YVOSe2 [C2/m], at 2.5 GPa by DFT-LDA => net magnetic moment μ 0.40 μ_B/atom
HfZnO3 [#161], uniaxial strain ε = -0.75% along [1-100] by DFT (r2SCAN) => E_strain 0.463 meV/atom, stress along the uniaxial loading direction (positive for tension) -1.714 GPa
Ga2PdRh3 [#164] by DFT (r2SCAN) => average DOS within approximately ±0.2 eV of the Fermi level 0.638 states/eV per atom
Ag2CdI4 [I-42m] by r²SCAN+D4 => lowest optical phonon frequency at Γ (imaginary shown as negative) 30.82 cm^-1, one-third of the trace of the high-frequency dielectric tensor 4.423, static refractive index n(0) averaged over directions 2.103, ne − no 0.010
ordered Cs0.5Rb0.5MgP [#99] by DFT (PBEsol) => elastic modulus C13 13.67 GPa, elastic modulus C33 26.37 GPa, elastic modulus C44 12.84 GPa, Poisson's ratio (Hill) 0.201, speed of sound (longitudinal, polycrystalline) 3.795 km/s, speed of sound (shear waves, polycrystal) 2.322 km/s
Hg3K3Rb3Te2Se [#44], 2 GPa by DFT (r2SCAN) => lowest optical phonon frequency at Γ (imaginary shown as negative) 14.65 cm^-1, one-third of the trace of the high-frequency dielectric tensor 6.033, static refractive index n(0) averaged over directions 2.456
Pb3GeO8 [#148], at the lattice parameters of Sn3GeO8 by DFT (PBEsol) (remark: doubtful: the gap is so narrow that the bands may be crossed or inverted) => calculated energy band gap 0.11 eV
BiAgMg [#129] by hybrid DFT (HSE06) => bulk modulus B 52 GPa